Computed values

1. bare platinum(111), MoO2Cl2 adsorbed on a full inhibitor layer of 3-hexyne (bound by hexyne → C6H9* + ½ H2; 3.0 per nm²), less one molecule per cell,, in-plane cell area 1.67 nm²: transition-state theory on r2SCAN+rVV10 (remark: not checked against measurements; with estimated vibrations) Arrhenius Ea for molecular desorption at 400 °C 1.47 eV, base-10 logarithm of the Arrhenius A factor for non-dissociative desorption in s⁻¹ at 400 °C 17.4, base-10 logarithm of the rate constant for desorption of the intact molecule in s⁻¹ at 250 °C 3.2, base-10 logarithm of the rate constant for desorption of the intact molecule in s⁻¹ at 400 °C 6.4, base-10 logarithm of the rate constant for desorption of the intact molecule in s⁻¹ at 550 °C 8.4
2. gas-phase dissociative electron attachment e⁻ + Ti(OEt) → Ti⁻ + OEt: r2SCAN-D4//ωB97X-D3(BJ) (remark: not checked against measurements; a ground state's spin is unsure; a structure keeps a stray imaginary mode) thermochemical threshold at 0 K 3.68 eV
3. atomic Cl adsorbed on bare rutile SnO2(110), coverage 0.78 per nm²: ωB97M-V//r2SCAN+rVV10 (remark: not checked against measurements; depends on the slab's thickness) adsorption energy (negative if bound) -1.35 eV, E(adsorbate/surface) − E(surface) − ½E(Cl2) -0.10 eV
4. Y (space group P63/mmc, #194), glide on (10-11) with slip vector 1/3[-12-10]: LDA on r2SCAN geometries (remark: not checked against measurements) unstable SFE with out-of-plane relaxation only 433 mJ/m²
5. interstitial O in amorphous In-Ga-Zn oxide (In:Ga:Zn = 10:1:1): r²SCAN (remark: a learned potential made the glass; not checked against measurements, and a related check on crystals missed) SD of the (0/-2) CTL over sites 0.17 eV, site-to-site standard deviation of the charge transition level ε(0/-2) relative to the VBM 0.17 eV
6. reaction of the HF2⁻ anion with SiF3–OSi(OH)3 (model compound for SiO2) that cleaves the Si–O linkage in water, extra explicit waters: 3, etchant: 1 M, mechanism: associative: DLPNO-CCSD(T)/CBS//B3LYP-D4 plus ωB97M-V/SMD solvation (remark: this method missed its lab check) G_rel of the reactant complex (RC) at 25 °C, with the infinitely separated reactants set to zero 7.6 kJ/mol, Gibbs energy of activation for TS1 measured from the separated reactants (Si-F formation and H transfer, 25 °C) 14.1 kJ/mol, Gibbs free energy of the first intermediate (adduct) relative to the separated reactants at 25 °C -28.2 kJ/mol, ΔG(TS2, Si–F formation + H transfer) vs. separated reactants at 25 °C -0.8 kJ/mol, Gibbs energy ΔG of the 2nd intermediate (addition complex) relative to the infinitely separated reactants at 25 °C -17.0 kJ/mol, free energy of adduct intermediate IM3 with respect to the isolated reactants at 25 °C -38.7 kJ/mol
7. α-cristobalite SiO2(101) surface with 4.9 single silanols/nm², etch step (*O)3TiF + HF(g) + H2O(g) → (*O)2TiF2···*OH + H2O(g) (HF adding across the Ti-O back bond, with H2O as the proton's relay; Ti in place of the reacting Si atom), A_cell = 1.63 nm²: rev-vdW-DF2//r2SCAN+rVV10 (remark: not checked against measurements; a better way to the gas may need less) energy required to desorb the volatile reaction product 0.80 eV
8. amorphous HfO2 with 6.7 OH per nm², reaction HfCl4 → HfCl3* + Cl* at a full inhibitor layer of HCOOH (bound by HCOOH + OH* → CHO2* + H2O; 6.7 per nm²), 1.19 nm² cell, gas at 10 Pa: transition-state theory on r2SCAN+rVV10 (remark: not checked against measurements; from a constrained structure, not a true saddle; one patch of a glass that a learned potential made; other bonds change too; with estimated vibrations) base-10 logarithm of the Arrhenius A factor for reaction from the adsorbed precursor state in s⁻¹ at 250 °C 13.1
9. β-Si3N4(0001) with 6.0 OH/nm² and 6.0 NH/nm², reaction N-H* + MoOF4 → N-MoOF3* + HF, in-plane cell area 1.50 nm²: r2SCAN+rVV10 (remark: the slab has a lower form) dTS(H–F) of the bond formed in the reaction 1.01 Å, dTS(Mo–N) of the bond formed in the reaction 2.35 Å, N–H separation at the saddle point for the bond that breaks 1.57 Å, lower bound on the imaginary frequency of the transition state 124 1/cm
10. pair of neutral Be and Tl atoms in vacuum, lowest-lying state found, classical elastic scattering, repulsive part of the interaction, vs. relative kinetic energy: scalar-relativistic CCSD(T) (remark: not checked against measurements) transport cross-section σtr at E = 100 eV 2.70 Å², transport cross-section σtr at E = 300 eV 1.51 Å², transport cross-section σtr at E = 1000 eV 0.687 Å²
11. GaAs(110), with one OH on each top Ga and one H on each top As, etch step *Ga + *OH + HF(g) → *Ga-F + H2O(g) (HF turning OH into H2O), 1.35 nm² slab cell: transition-state theory on rev-vdW-DF2//r2SCAN+rVV10 (remark: not checked against measurements; the products lie above the transition state; the surface is metastable, as it has a lower form) log10(rate/s⁻¹) per free site, from the gas at 1 Torr and 600 °C 4.3, base-10 logarithm of the forward rate constant in s⁻¹ at 25 °C, with the adsorbed state as the initial state 6.7, base-10 logarithm of the forward rate constant in s⁻¹ at 250 °C, with the adsorbed state as the initial state 9.0, base-10 logarithm of the forward rate constant in s⁻¹ at 600 °C, with the adsorbed state as the initial state 10.1
12. Si(100)-(2×1):H,OH (one OH and one H per dimer, every OH on the same side of the row) after substituting Cl for 0.8 OH per nm², 1.18 nm² slab cell: HSE06//r2SCAN+rVV10 (remark: r2SCAN+rVV10 missed its lab check on level shifts) vacuum level shift relative to the unmodified surface, referenced to the electrostatic potential deep in the slab 0.39 eV
13. Cu substituting for one Mo atom at a depth of 1.5 Å in Si-terminated Mo3Si(110), Cu does not stay on-site when relaxed: rev-vdW-DF2 z(Cu) − z(top atoms of clean surface) -0.18 Å, deviation of the copper atom from the regular lattice position 1.35 Å, closest copper–silicon contact distance 2.29 Å, closest copper–molybdenum contact distance 2.66 Å, partial charge on Cu from Bader analysis -0.28 e, maximum displacement of the host atoms 0.14 Å
14. layer of Cl adatoms on the Si-terminated (110) surface of Mo5Si3, slab cell with a surface area of 1.01 nm²: optB88-vdW//rev-vdW-DF2 (remark: not checked against measurements) integral formation energy per adsorbate at 9.0 nm⁻², referred to gaseous Cl2 -1.88 eV, integral formation energy per adsorbate at 9.9 nm⁻², referred to gaseous Cl2 -1.72 eV
15. the reaction MoOCl4* → MoCl4* + O* on Mo(321): RPBE//rev-vdW-DF2 (remark: it probably has a faster way to split; only an estimate, as no saddle converged; further bonds break past the saddle) Ea from the adsorbed reactant 0.18 eV, transition-state energy relative to the gas-phase reactant -4.47 eV
16. HF-assisted hydrolysis of the Si–Si bond in the silicon cluster model Si(SiH3)F2-SiH3 in aqueous solution, extra explicit waters: 3, etchant: 1 M, mechanism: associative: LC-ωPBE-D3(BJ)/SMD//B3LYP-D4 (remark: this method missed its lab check) Gibbs free energy of the product complex relative to the separated reactants at 25 °C -86.1 kJ/mol